Simulation summary

binary-encounter-Bethe (BEB) theory on G0W0 levels//ωB97X-D3(BJ) gives gaseous InH3(NH3) (name: amminetrihydridoindium) (remark: this method missed its lab check) a peak total electron-impact ionization cross section of 9.19 Å².
binary-encounter-Bethe (BEB) theory on G0W0 levels//ωB97X-D3(BJ) predicts that gaseous Sn(GeH3)Cl3 (name: trichloro(germyl)tin) (remark: this method missed its lab check) has a peak total electron-impact ionization cross section of 18.6 Å².
binary-encounter-Bethe (BEB) theory on G0W0 levels//ωB97X-D3(BJ) predicts that gaseous WOCl4(OH2) (name: aquatetrachlorooxotungsten) (remark: not checked against measurements) has a peak total electron-impact ionization cross section of 22.0 Å² and an electron energy at the peak of the ionization cross section of 74 eV.
binary-encounter-Bethe (BEB) theory on G0W0 levels//ωB97X-D3(BJ) predicts that gaseous Ir(NH3) (name: ammineiridium) (remark: not checked against measurements) has a peak total electron-impact ionization cross section of 14.4 Å² and an electron energy at the peak of the ionization cross section of 59 eV.
binary-encounter-Bethe (BEB) theory on Hartree-Fock orbitals with an ωB97M-V threshold gives gaseous ZnH(SiH3) (name: hydrido(silyl)zinc) (remark: this method missed its lab check) a peak total electron-impact ionization cross section of 7.94 Å².
binary-encounter-Bethe (BEB) theory on G0W0 levels//ωB97X-D3(BJ) gives gaseous CoH(cod) (name: (1,5-cyclooctadiene)hydridocobalt) (remark: not checked against measurements; a ground state's spin is unsure) a peak total electron-impact ionization cross section of 25.6 Å² and an electron energy at the peak of the ionization cross section of 79 eV.
binary-encounter-Bethe (BEB) theory on Hartree-Fock orbitals with an ωB97M-V threshold gives gaseous GaMe2F (name: fluorodimethylgallium) (remark: this method missed its lab check) a peak total electron-impact ionization cross section of 9.30 Å².
binary-encounter-Bethe (BEB) theory on Hartree-Fock orbitals with an ωB97M-V threshold gives gaseous GaClBr (name: bromochlorogallium) (remark: this method missed its lab check) a peak total electron-impact ionization cross section of 9.91 Å².
binary-encounter-Bethe (BEB) theory on G0W0 levels//ωB97X-D3(BJ) predicts that gaseous Mn(MeCp)(CO)3 (name: tricarbonyl(methylcyclopentadienyl)manganese) (remark: not checked against measurements) has a peak total electron-impact ionization cross section of 27.3 Å² and an electron energy at the peak of the ionization cross section of 85 eV.
binary-encounter-Bethe (BEB) theory on G0W0 levels//ωB97X-D3(BJ) predicts that gaseous Mn(CO)4 (name: tetracarbonylmanganese) (remark: not checked against measurements; a ground state's spin is unsure) has a peak total electron-impact ionization cross section of 16.8 Å² and an electron energy at the peak of the ionization cross section of 95 eV.
binary-encounter-Bethe (BEB) theory on G0W0 levels//ωB97X-D3(BJ) gives gaseous HfO (name: hafnium monoxide) (remark: not checked against measurements) a peak total electron-impact ionization cross section of 7.23 Å² and an electron energy at the peak of the ionization cross section of 62 eV.
binary-encounter-Bethe (BEB) theory on G0W0 levels//ωB97X-D3(BJ) gives gaseous AlCl(OH2) (name: aquachloroaluminium) (remark: this method missed its lab check) a peak total electron-impact ionization cross section of 9.89 Å².
binary-encounter-Bethe (BEB) theory on G0W0 levels//ωB97X-D3(BJ) predicts that gaseous Fe(C4H6)(CO)3 (name: (butadiene)tricarbonyliron) (remark: not checked against measurements) has a peak total electron-impact ionization cross section of 23.1 Å² and an electron energy at the peak of the ionization cross section of 88 eV.
binary-encounter-Bethe (BEB) theory on G0W0 levels//ωB97X-D3(BJ) predicts that gaseous TeH(NHMe) (name: hydrido(methylamido)tellurium) (remark: this method missed its lab check) has a peak total electron-impact ionization cross section of 11.6 Å².
binary-encounter-Bethe (BEB) theory on G0W0 levels//ωB97X-D3(BJ) predicts that gaseous FeCpMe(CO) (name: carbonyl(cyclopentadienyl)(methyl)iron) (remark: not checked against measurements) has a peak total electron-impact ionization cross section of 22.2 Å² and an electron energy at the peak of the ionization cross section of 81 eV.
binary-encounter-Bethe (BEB) theory on Hartree-Fock orbitals with an ωB97M-V threshold predicts that gaseous CdCl2 (name: cadmium dichloride) (remark: this method missed its lab check) has a peak total electron-impact ionization cross section of 10.2 Å².
binary-encounter-Bethe (BEB) theory on G0W0 levels//ωB97X-D3(BJ) predicts that gaseous Co(CO)(NO)(OH2) (name: aqua(carbonyl)(nitrosyl)cobalt) (remark: not checked against measurements; spin-contaminated) has a peak total electron-impact ionization cross section of 13.8 Å² and an electron energy at the peak of the ionization cross section of 98 eV.
binary-encounter-Bethe (BEB) theory on G0W0 levels//ωB97X-D3(BJ) gives gaseous SiHFBrI (name: bromofluoroiodosilane) (remark: this method missed its lab check) a peak total electron-impact ionization cross section of 13.2 Å².
binary-encounter-Bethe (BEB) theory on Hartree-Fock orbitals with an ωB97M-V threshold predicts that gaseous SeH(CF3) (name: hydrido(trifluoromethyl)selenium) (remark: this method missed its lab check) has a peak total electron-impact ionization cross section of 7.92 Å².
binary-encounter-Bethe (BEB) theory on G0W0 levels//ωB97X-D3(BJ) predicts that gaseous Y(NMe2)2(OH) (name: bis(dimethylamido)(hydroxo)yttrium) (remark: not checked against measurements) has a peak total electron-impact ionization cross section of 25.2 Å² and an electron energy at the peak of the ionization cross section of 74 eV.
binary-encounter-Bethe (BEB) theory on G0W0 levels//ωB97X-D3(BJ) predicts that gaseous MoSCl2 (name: dichlorosulfidomolybdenum) (remark: not checked against measurements) has a peak total electron-impact ionization cross section of 15.6 Å² and an electron energy at the peak of the ionization cross section of 66 eV.
binary-encounter-Bethe (BEB) theory on Hartree-Fock orbitals with an ωB97M-V threshold gives gaseous NI (name: nitrogen monoiodide) (remark: this method missed its lab check; its ionization threshold is unsure) a peak total electron-impact ionization cross section of 6.44 Å².
binary-encounter-Bethe (BEB) theory on Hartree-Fock orbitals with an ωB97M-V threshold gives gaseous Li(MeCp) (name: (methylcyclopentadienyl)lithium) (remark: this method missed its lab check) a peak total electron-impact ionization cross section of 16.0 Å².
binary-encounter-Bethe (BEB) theory on Hartree-Fock orbitals with an ωB97M-V threshold predicts that gaseous BMe2(dmp) (name: (3-dimethylaminopropyl)dimethylborane) (remark: this method missed its lab check) has a peak total electron-impact ionization cross section of 23.2 Å².